Formula, Symmetry, System, Theory, Result
NaCl-type tin monoarsenide, -, "substitutional P on the As site, 1 in every 16 substituted", PBE, density of electronic states g(E) within roughly 0.4 eV on either side of the Fermi level 0.374 states/eV per atom
ordered Mg2Sn0.5Si0.5O4, "F-43m, No. 216", -, PBEsol+D3(BJ), average electron effective mass 0.33 m₀
PtCo2Si6, Immm, "(001) surface, 5.7 Å film", PBEsol, workfunction 4.92 eV
Cd2Zn2S3Te, P3m1, "(11-20) surface, 8.1 Å film", PBEsol, ionization potential 5.44 eV